Calculated properties

PET-OMAD-S (machine-learned potential) gives a neutral Cu vacancy (next to 9 Cu and 4 Pt) in PtAgCu3 (I4mm) (45-atom cell, from the pure elements) an E_f of 1.2 eV.
TPSS gives a neutral Sn vacancy (site 2 of 2) in SnSi3Ge4 (Pm) (32-atom cell, from the pure elements) (remark: doubtful: it includes the strain energy of another functional's geometry) an E_f of 1.3 eV.
DFT (r2SCAN) predicts that a neutral Sc-site vacancy in ScNbSi (P4/nmm) (24-atom supercell, elemental reference states) has an E_f of 3.4 eV.
DFT (r2SCAN) predicts that a neutral C-site vacancy in CsCoC₄O₄ (I-4) (40-atom supercell, elemental reference states) has an E_f of 1.7 eV.
optPBE-vdW gives a neutral Sb-on-As antisite (site 3 of 4) in Ga₂AlAs₂Sb (Pm) (24-atom supercell, elemental reference states) an E_f of 0.5 eV.
MACE-MPA-0 (machine-learned potential) predicts that a neutral O-site vacancy (3-fold site) in CaIn₂TiO₆ (R3) (40-atom supercell, elemental reference states) has an E_f of 4.5 eV.
r2SCAN+rVV10 gives a neutral Al vacancy in Nb2NiAl3 (P63/mmc) (36-atom cell, from the pure elements) (remark: doubtful: it includes the strain energy of another functional's geometry) an E_f of 3.5 eV.
LAK predicts that a neutral P-site vacancy (site 1 of 2) in Al₄NP₃ (Amm2) (32-atom supercell, elemental reference states) (remark: doubtful: it includes the strain energy of another functional's geometry) has an E_f of 3.5 eV.
DFT (PBEsol) gives a neutral Y vacancy (next to 12 Mg and 4 Y) in CaMg8Y3 (P3m1) (36-atom cell, from the pure elements) an E_f of 1.9 eV.
hybrid DFT (HSE06) gives a neutral Al-on-Ga antisite (site 4 of 4) in InGa₄Al₂As₇ (R3m) (42-atom supercell, elemental reference states) (remark: doubtful: it includes the strain energy of another functional's geometry) an E_f of -0.3 eV.
DFT (PBEsol) gives a neutral Cu-on-Ti antisite in TiFeCuAl (F-43m) (32-atom supercell, elemental reference states) an E_f of 1.2 eV.
DFT (r2SCAN) gives a neutral interstitial H atom in Ca₆AuAg (I4/mmm) (32-atom supercell, elemental reference states) an E_f of -0.8 eV.
rev-vdW-DF2 gives a neutral Se-site vacancy in NbMoS₂Se₂ (P-6m2) (24-atom supercell, elemental reference states) an E_f of 3.0 eV.
DFT (PBEsol) predicts that a neutral Mg vacancy (8-fold site) in Mg4Rh2AuCu (R-3m) (32-atom cell, from the pure elements) has an E_f of 2.4 eV.
PET-OMAD-S (machine-learned potential) gives a neutral Sc-site vacancy (7-fold site) in Sc₃Ge₄ (Cmcm) (in the scandium-rich limit, using a cell of 42 atoms) an E_f of 3.1 eV.
r2SCAN+rVV10 gives a neutral Fe-on-Pt antisite (site 3 of 5) in TaFePt₁₄ (P4/mmm) (32-atom supercell, elemental reference states) (remark: doubtful: it includes the strain energy of another functional's geometry) an E_f of -0.4 eV.
DFT (r2SCAN) predicts that a neutral S-site vacancy (site 2 of 4) in Mg₃Zn₃S₄Se₂ (Cm) (36-atom supercell, elemental reference states) has an E_f of 4.5 eV.
DFT (PBEsol) gives a neutral Br-site vacancy (5-fold site) in Na₂SnBr₄ (Cmmm) (28-atom supercell, elemental reference states) an E_f of 3.3 eV.
DFT (r2SCAN) gives a neutral Pd vacancy (next to 2 Ca and 10 Pd) in CaPd7 (Fm-3m) (32-atom cell, Pd-rich) (remark: doubtful) an E_f of 1.0 eV.
DFT (PBEsol) gives a neutral Pd vacancy (site 6 of 6) in Pd3InAs (P1) (30-atom cell, from the pure elements) an E_f of 1.5 eV.
optPBE-vdW gives a neutral Mn-on-Ge antisite in TiMnCoGe (F-43m) (32-atom supercell, elemental reference states) (remark: doubtful: it includes the strain energy of another functional's geometry) an E_f of 1.1 eV.
OFR2 predicts that a neutral Mg-on-Pd antisite in Mg₄PdAg₂ (R-3m) (28-atom supercell, elemental reference states) (remark: doubtful: it includes the strain energy of another functional's geometry) has an E_f of 1.3 eV.
DFT (r2SCAN) gives a neutral Li interstitial in MgZn3Si2O8 (C2) (28-atom cell, from the pure elements) an E_f of 1.3 eV.
MS-B86bl gives a neutral P-on-Sb antisite (site 2 of 5) in In₅AlPSb₅ (P1) (36-atom supercell, elemental reference states) (remark: doubtful: it includes the strain energy of another functional's geometry) an E_f of -0.2 eV.